Calculated properties

We ran r2SCAN+rVV10 on the band of the bend of OH bonded to Si (mixed with the Si-O stretch of OH bonded to Si; 2 modes per cell) at the reacting site after the step O-H* + Si(nPr)Cl3 → O-SiCl3* + C3H8 on α-cristobalite SiO2(101) with 4.9 single silanols per nm² (1.6 nm² cell) (remark: the product may have lower forms) and found that its share of the named motion in the band is 69 %.